[PBEsol] chromium tungsten nitride (CrWN2) in R-3m, rhombohedral, in the CrNbN2 lattice: total magnetic moment per atom = 0.5 μB per atom